{"compound": "isolated Cl⁰–Nb⁰ atom pair", "system": "lowest electronic state found, interaction energy divided by the bare nuclear Coulomb repulsion", "method": "scalar-relativistic r²SCAN", "remark": "not checked against measurements", "screening function Φ(R = 0.25 Å)": 0.190, "screening function Φ(R = 0.3 Å)": 0.149, "screening function Φ(R = 0.35 Å)": 0.121, "screening function Φ(R = 0.4 Å)": 0.0986, "screening function Φ(R = 0.45 Å)": 0.0789, "screening function Φ(R = 0.5 Å)": 0.0640}
{"compound": "an isolated pair of neutral O and Ag atoms", "system": "lowest electronic state found, the interaction energy over the bare nuclei's repulsion", "method": "scalar-relativistic r²SCAN", "remark": "not checked against measurements", "screening function Φ(R = 1.1 Å)": 0.00606, "screening function Φ(R = 1.2 Å)": 0.00382, "screening function Φ(R = 1.3 Å)": 0.00224, "screening function Φ(R = 1.4 Å)": 0.00114, "screening function Φ(R = 1.5 Å)": 0.000385, "screening function Φ(R = 1.6 Å)": -0.000119}
{"compound": "isolated Ni⁰–Os⁰ atom pair", "system": "lowest electronic state found, interaction energy divided by the bare nuclear Coulomb repulsion", "method": "scalar-relativistic r²SCAN", "remark": "not checked against measurements; lacks spin-orbit coupling, which matters here", "screening function Φ(R = 1 Å)": 0.00458, "screening function Φ(R = 1.1 Å)": 0.00300, "screening function Φ(R = 1.2 Å)": 0.00194, "screening function Φ(R = 1.3 Å)": 0.00123, "screening function Φ(R = 1.4 Å)": 0.000762, "screening function Φ(R = 1.5 Å)": 0.000430}
{"compound": "isolated Ar⁰–Sb⁰ atom pair", "system": "lowest electronic state found, interaction energy divided by the bare nuclear Coulomb repulsion", "method": "scalar-relativistic r²SCAN", "remark": "not checked against measurements", "screening function Φ(R = 1.2 Å)": 0.00702, "screening function Φ(R = 1.3 Å)": 0.00526, "screening function Φ(R = 1.4 Å)": 0.00390, "screening function Φ(R = 1.5 Å)": 0.00288, "screening function Φ(R = 1.6 Å)": 0.00213, "screening function Φ(R = 1.8 Å)": 0.00118}